HISS gives a substitutional nitrogen impurity (N_O) in amorphous InGaZnO4 prepared by melt quenching at 270 K/ps (on a host O site, original nearest neighbours Ga (1.90 Å), Ga (2.04 Å), In (2.12 Å) and In (2.30 Å)) (remark: a learned potential made the glass; not checked against measurements, and a related check on crystals missed; a single hole may be bound too weakly; one site in one model) a transition level below conduction band (+1/0) of 0.63 eV, a transition level below conduction band (0/-1) of 1.15 eV, a transition level above valence band (+1/0) of 2.87 eV and a transition level above valence band (0/-1) of 2.36 eV.

HSE06 (relaxed in HSE06) gives interstitial O2 in a-InGaZnO with In:Ga:Zn = 1:2:1 (at a site beside a void where it rests at charge 0 as a triplet O2 molecule, with O bonded to In at 2.59 Å, and O bonded to In at 2.45 Å) (remark: a learned potential made the glass; not checked against measurements, and a related check on crystals missed; one site in one model; includes a lasting rearrangement of the glass) a transition level below conduction band (0/-1) of 1.41 eV and a transition level below conduction band (-1/-2) of 0.51 eV.